formula	symmetry	method	result
Sc2InP	No. 12	SOGGA11	density of states within about 0.4 eV of the Fermi energy 0.554 states/eV per atom
MoNiCu	No. 107	HSE06	computed band gap 0.00 eV